DFT results

Calculations on the BiAl₀.₂₅Lu₀.₇₅O₃/BaHf₀.₂₅Ti₀.₇₅O₃ heterojunction on a (001) KTaO₃ substrate with a dielectric-dependent hybrid with spin–orbit coupling yield a hole barrier from the first layer into the second of 1.119 eV, a calculated first layer's gap of 3.492 eV and a calculated second layer's gap of 3.464 eV.
Calculations on rhombohedral CaCN₂(112̄0) deposited on tetragonal AlInAs₂(112) [zincblende (110)] with r2SCAN+rVV10 yield a work of separation of 0.93 J/m², a shortest distance across of 1.95 Å and an interface dipole of -1.91 eV.
With HSE06 with spin–orbit coupling, we obtain for the In₀.₈₇₅Ga₀.₁₂₅As/In₀.₈₁₂₅Al₀.₁₈₇₅As heterojunction on a (001) In₀.₈₁₂₅Al₀.₁₈₇₅As substrate an electron barrier from the first layer into the second of 0.245 eV, a hole barrier from the first layer into the second of 0.123 eV, a calculated first layer's gap of 0.349 eV and a calculated second layer's gap of 0.717 eV.
Calculations on orthorhombic AlGaN₂(010) [wurtzite (10-10)] on top of orthorhombic Rb₂PtS₂(011) with r2SCAN+rVV10 with HSE06 band edges yield a valence offset (film less substrate) of -1.70 eV and a conduction offset (film less substrate) of 0.28 eV.
With r2SCAN with HSE06 band edges, we obtain for a Ni contact to 4H-SiC(0001) (remark: this method failed its lab check) an electron barrier of 1.66 eV and a hole barrier of 1.47 eV. Experiment gives Ni on SiC (4H) a Schottky barrier for electrons of 1.4 eV (film, 298 K, n-type epilayer 150 um, ideality factor 1.2, I-V) and a Schottky barrier for holes of 1.31 eV ((0001) face, p-type, ideality 1.29, I-V).
With r2SCAN+rVV10, we obtain for hexagonal Pd₂Si(112̄1) deposited on cubic SrPd₂(111) a work of separation of 2.41 J/m², a shortest distance across of 2.29 Å and a contact potential of 2.19 eV.
With r2SCAN+rVV10, we obtain for tetragonal PbTiO₃(100) deposited on cubic ZnSe(110) a work of separation of 0.55 J/m², a shortest distance across of 2.00 Å and an interface dipole of -0.50 eV.
With r2SCAN, we obtain for an Al₃Ag/a-HfSiO₄ gate stack (remark: a learned potential made the glass; this method failed a lab check: effective work function on HfO₂) an effective work function of 3.844 eV.
Calculations on fluorite CaF₂(110) on top of tetragonal AlInP₂(100) [zincblende (110)] with r2SCAN+rVV10 with HSE06 band edges yield a valence offset (film less substrate) of -5.37 eV and a conduction offset (film less substrate) of 1.93 eV.
With r2SCAN+rVV10, we obtain for In(101) on TaN-ended TaN(10−11) (tungsten carbide structure) a work of separation of 1.89 J/m², a work of adhesion (at most twice the metal's surface energy) of 1.03 J/m², a contact angle of 0 degrees and a spacing of 2.31 Å.
Calculations on monolayer α-In2Se3 (octahedral In down) on Pd(100) with r2SCAN+rVV10 (remark: the sheet didn't stay whole) yield a unrelaxed work of separation of 2.019 J/m², a spacing of 2.051 Å, a work function of the contact of 5.175 eV and a change of vacuum level on adding the sheet of -1.041 eV.
With HSE06 with spin–orbit coupling, we obtain for the InAs₀.₁₈₇₅P₀.₈₁₂₅/In₀.₉₃₇₅Al₀.₀₆₂₅P heterojunction on a (110) InP substrate an electron barrier from the first layer into the second of 0.123 eV, a hole barrier from the first layer into the second of 0.164 eV, a calculated first layer's gap of 1.180 eV and a calculated second layer's gap of 1.468 eV.
Calculations on hexagonal AlN(101̄0) deposited on hexagonal Co(101̄1) with r2SCAN+rVV10 (remark: this method missed its lab check) yield a static permittivity of the film's bulk crystal along the normal of 7.74 and an electronic permittivity of the film's bulk crystal along the normal of 4.19.
Calculations on a Ti₃Ir contact to 3C-SiC(001) with r2SCAN yield an interface energy of 1.37 J/m².
Calculations on YCu5 on 3C-SiC(001) with r2SCAN yield an interface energy of 1.70 J/m².
With r2SCAN+rVV10 with HSE06 band edges, we obtain for orthorhombic BaGeO₃(001) with an orthorhombic Ag₃Sn(021) overlayer (remark: this method failed a lab check: a barrier's change between two metals on one substrate) an electron barrier of 1.31 eV and a hole barrier of 4.20 eV.